{"compound": "the reaction MoH2Cp2* + O* → MoH2(Cp)* + cyclo[CH(O)CHCHCHCH]* on Mo(110) precovered with 11.4 O per nm²", "system": "1.75 nm² cell", "method": "harmonic transition-state theory on r2SCAN+rVV10//rev-vdW-DF2", "remark": "the same calculation in rev-vdW-DF2 missed its lab check on clean surfaces' barriers; the layer rearranges into a lower form than its reference; the layer has a lower arrangement that the search missed; the barrier may be far too high, as the path may not begin at the reactant's lowest pose; the barrier may be too low, as DFT didn't follow the whole path; DFT didn't follow the whole path; may be too fast, as any rise to the separated fragments isn't counted", "log10 of the forward reaction rate per site in s⁻¹ at unit coverages and 200 °C": -7.0, "log10 of the forward reaction rate per site in s⁻¹ at unit coverages and 300 °C": -3.4, "log10 of the forward reaction rate per site in s⁻¹ at unit coverages and 400 °C": -0.9}